Computed values

Within a hydrogen-like model (on r2SCAN+rVV10's band mass), the point defect As_{Sn} in β-SnS (remark: a hydrogen-like estimate) is found to have a donor level below the CBM (HSE06) of 0.00 eV and a HSE06-calculated depth ΔE of the deepest defect level from the closer of Ec and Ev of 0.00 eV.

The point defect Ru_{Al} in Ga7AlSb8 in #216 was studied in the study of a defect in HSE06 (with r2SCAN+rVV10's lattice and size correction), where its donor level below the CBM (HSE06) equals 0.68 eV, its HSE06 defect acceptor level above the VBM equals 0.67 eV and its HSE06-calculated depth ΔE of the deepest defect level from the closer of Ec and Ev equals 0.26 eV.

Within the study of a defect in HSE06 (with r2SCAN's lattice and size correction), the point defect Mn_{Sc} in Sc6WO12 in #148 is found to have a donor level below the CBM (HSE06) of 3.17 eV, a HSE06 defect acceptor level above the VBM of 2.90 eV and a HSE06-calculated depth ΔE of the deepest defect level from the closer of Ec and Ev of 1.84 eV.

Within the study of a defect in HSE06 (with r2SCAN's lattice and size correction), the point defect Si_{Bi} in Bi2O2S in #58 is found to have a donor level below the CBM (HSE06) of 0.03 eV, a HSE06 defect acceptor level above the VBM of 1.61 eV and a HSE06-calculated depth ΔE of the deepest defect level from the closer of Ec and Ev of 0.36 eV.

Within the study of a defect in HSE06 (with r2SCAN+rVV10's lattice and size correction), Mg-site vanadium in Mg2Al2Se3S2 in #164 is found to have a donor level below the CBM (HSE06) of 1.65 eV and a HSE06-calculated depth ΔE of the deepest defect level from the closer of Ec and Ev of 0.79 eV.

Within the study of a defect in HSE06 (with r2SCAN+rVV10's lattice and size correction), Nb on Bi's site in Bi2O2(TeO3) in Aem2 is found to have a donor level below the CBM (HSE06) of 1.07 eV and a HSE06-calculated depth ΔE of the deepest defect level from the closer of Ec and Ev of 1.07 eV.

Within the study of a defect in HSE06 (with r2SCAN's lattice and size correction), the point defect Sn_{Zn} in MgZn2Se3 in #9 is found to have a donor level below the CBM (HSE06) of 1.13 eV and a HSE06-calculated depth ΔE of the deepest defect level from the closer of Ec and Ev of 1.33 eV.

Within the study of a defect in HSE06 (with r2SCAN+rVV10's lattice and size correction), the point defect Cu_{i} in Sb8Se3S9 in #2 is found to have a donor level below the CBM (HSE06) of 0.51 eV, a HSE06 defect acceptor level above the VBM of 1.28 eV and a HSE06-calculated depth ΔE of the deepest defect level from the closer of Ec and Ev of 0.51 eV.

The point defect Rh_{Mg} in Mg5CdS6 in #12 was studied in the study of a defect in HSE06 (with r2SCAN's lattice and size correction), where its donor level below the CBM (HSE06) equals 1.11 eV, its HSE06 defect acceptor level above the VBM equals 2.21 eV and its HSE06-calculated depth ΔE of the deepest defect level from the closer of Ec and Ev equals 1.11 eV.

Within a hydrogen-like model (on r2SCAN's band mass), the point defect In_{Mg} in Bi2MgO4 in #12 (remark: a hydrogen-like estimate) is found to have a donor level below the CBM (HSE06) of 0.01 eV and a HSE06-calculated depth ΔE of the deepest defect level from the closer of Ec and Ev of 0.01 eV.

Within the study of a defect in HSE06 (in r2SCAN's lattice), the point defect Br_{i} in Pb8Zr5Ti3O24 in #6 is found to have a donor level below the CBM (HSE06) of 2.55 eV and a HSE06 defect acceptor level above the VBM of 1.11 eV.

Within the study of a defect in HSE06 (with r2SCAN's lattice and size correction), Ga on Si's site in moganite (SiO2) in C2/c is found to have a donor level below the CBM (HSE06) of 7.44 eV, a HSE06 defect acceptor level above the VBM of 1.44 eV and a HSE06-calculated depth ΔE of the deepest defect level from the closer of Ec and Ev of 1.44 eV.

The point defect Hg_{i} in HgCdTeSe in #160 was studied in a hydrogen-like model (on r2SCAN+rVV10's band mass) (remark: a hydrogen-like estimate), where its donor level below the CBM (HSE06) equals 0.00 eV and its HSE06-calculated depth ΔE of the deepest defect level from the closer of Ec and Ev equals 0.02 eV.

Within the study of a defect in HSE06 (with r2SCAN's lattice and size correction), the point defect Te_{Hf} in ferroelectric orthorhombic HfO2 is found to have a donor level below the CBM (HSE06) of 4.03 eV, a HSE06 defect acceptor level above the VBM of 4.24 eV and a HSE06-calculated depth ΔE of the deepest defect level from the closer of Ec and Ev of 2.06 eV.

Within the study of a defect in HSE06 (with r2SCAN+rVV10's lattice and size correction), In-site vanadium in BiInS3 in #11 is found to have a donor level below the CBM (HSE06) of 1.85 eV, a HSE06 defect acceptor level above the VBM of 1.23 eV and a HSE06-calculated depth ΔE of the deepest defect level from the closer of Ec and Ev of 0.77 eV.

The point defect As_{Bi} in LuBiO4 in #13 was studied in the study of a defect in HSE06 (on r2SCAN's structures), where its donor level below the CBM (HSE06) equals 0.95 eV and its HSE06-calculated depth ΔE of the deepest defect level from the closer of Ec and Ev equals 0.95 eV.